Simulation summary

Within r2SCAN meta-GGA, ordered Ta0.5Nb0.5W3 (No. 65) (remark: metallic, and in good metals electrons carry most of the heat) is found to have an electron thermal conductivity ke at room temperature (WF law) of 160 W/m·K, a Pugh ratio (K/G) of 2.23, a longitudinal acoustic velocity of 5.11 km s⁻¹, a shear wave velocity of 2.71 km s⁻¹, a Debye velocity of 3.03 km s⁻¹, a Debye temperature θD of 355 K and a minimal lattice thermal conductivity (k_min) of 0.91 W/m·K.
KCuHgF6 (No. 149) was studied in r2SCAN meta-GGA, where its electron eff. mass (ab plane) equals 13 mₑ and its conduction-band effective mass along c equals 22 mₑ.
Y6Pt13Ga4 (No. 229) was studied in r2SCAN meta-GGA, where its avg. Bader vol. (Y) equals 14.5 Å³, its avg. Bader vol. (Pt) equals 22.2 Å³ and its avg. Bader vol. (Ga) equals 13.3 Å³.
Within r2SCAN meta-GGA, PdAu2 (No. 166) is found to have an electron occupation of the 4d subshell per palladium atom of 9.4, an occupied Pd 4d band centre relative to EF of -2.08 eV, an electron occupation of the 5d subshell per gold atom of 9.8 and an occupied Au 5d band centre relative to EF of -4.16 eV.